First-principles data

formula, symmetry, system, functional, "near-Fermi-level density of states (DOS, window half-width ≈ 0.4 eV) [states/eV per atom]"
TaWS2Se2, R3m, "neutral W vacancy, 24-atom cell", BEEF-vdW, 0.630